Calculated properties

According to DFT (r2SCAN), La3BaAs3S in P4/mmm has a ΔH_f of -1.87 eV/atom.
According to DFT (r2SCAN), Ti4InN5 in P2/m has a crystallographic density D_x of 5.30 g/cc, a ΔE vs. competing phases of 73 meV/atom, an E_coh of 6.04 eV/atom and a DOS(E_F) of 0.24 per eV per atom.
At the DFT (r2SCAN) level, NbGe5 in Pmma shows a volume of 19.2 Å3/atom.
At the DFT (r2SCAN) level, CuPd4Ni4 in I4/mmm (remark: the magnetic order is undecided) shows a net magnetization of 0.44 μB per atom.
At the DFT (r2SCAN) level, MgB12H9 in P-3m1 shows a volume of 10.6 Å3/atom.
At the DFT (r2SCAN) level, Sn2Ir11RhSc2B2 in P4/mmm shows a volume of 14.4 Å3/atom.
According to DFT (r2SCAN), CuPd2V in Pmmm has a ΔH_f of -0.23 eV/atom.
According to DFT (r2SCAN), Sn5Fe3La2 in Pmma has a ΔH_f of -0.40 eV/atom.
At the DFT (r2SCAN) level, Mn2Co4Si in R-3m (remark: the magnetic order is undecided) shows a net magnetization of 0.00 μB per atom.
According to DFT (r2SCAN), Rh24SiB23 in P-3m1 has a crystallographic density D_x of 9.26 g/cc, a ΔE vs. competing phases of 27 meV/atom, an E_coh of 6.21 eV/atom and a DOS(E_F) of 0.14 per eV per atom.
According to DFT (r2SCAN), Cr4NbC2N in R-3m has a compression modulus of 165 GPa.
Experiment gives SmLaSiO5 (P21/c) a density of 6.1 g/cm³ (solid solution). According to r²SCAN+rVV10, SmLaSiO5 in C2/c has a crystallographic density D_x of 5.68 g/cc and a ΔE vs. competing phases of 19 meV/atom.